Calculated properties

## (001)-oriented anatase TiO2 after surface hydroxylation (4.7 × 10¹⁴ terminal OH groups/cm²), surface Ti atom (bonded to 5 O, and to N of the adsorbate; 1.5 Å below the adsorbate-free surface's top heavy atom) beside intact adsorbed pyridine, θ = 0.78 nm⁻²
r2SCAN ΔSCF on r2SCAN+rVV10 geometries results
remark: the real surface's full reconstruction is left out; less sure for a transition metal in a compound
Ti 2p3/2 BE shift from the substrate signal: -0.08 eV
initial-state contribution to the substrate-referenced titanium 2p3/2 binding-energy shift: -0.19 eV
final-state term of ΔEB(Ti 2p3/2) relative to the substrate peak: 0.11 eV

## bare C54-phase TiSi2(001), surface Ti atom (bonded to 7 Si, and to N of the adsorbate; 0.2 Å above the adsorbate-free surface's top heavy atom) beside reacted HfCp(NMe2)3 (split into C6H18HfN3 (on Si and Ti) and C5H5 (on Ti)), θ = 0.64 nm⁻²
RPBE ΔSCF on r2SCAN+rVV10 geometries results
remark: its lab check passed, but had no case like this; the thin slab distorts; the surface is metastable, as it has a lower form; other products may be lower
Ti 2p3/2 BE shift from the substrate signal: 0.64 eV

## clean (100)-oriented TiN surface, surface Ti atom (bonded to 5 N, and to C of the adsorbate; 0.1 Å above the adsorbate-free surface's top heavy atom) beside the adsorbed product of the step GaEt3 → GaEt2* + Et*, θ = 0.86 nm⁻²
PBEsol ΔSCF on r2SCAN+rVV10 geometries results
remark: its lab check passed, but had no case like this; the product may have lower forms
Ti 2p3/2 BE shift from the substrate signal: 0.22 eV

## pristine β-Si3N4(0001), Ti atom (bonded to 4 N, and to N of the surface) of intact adsorbed Ti(NMe2)4, θ = 0.67 nm⁻²
HSE06 ΔSCF on r2SCAN+rVV10 geometries results
remark: not checked against measurements; the surface is metastable, as it has a lower form; at best metastable, as a reacted form is lower; less sure, as electrons probably drifted into a level that the hole pulls down; less sure for a transition metal in a compound
core-level Ti 2p3/2 binding-energy shift (relative to Ti bonded to 4 N in gaseous Ti(NMe2)4): 2.31 eV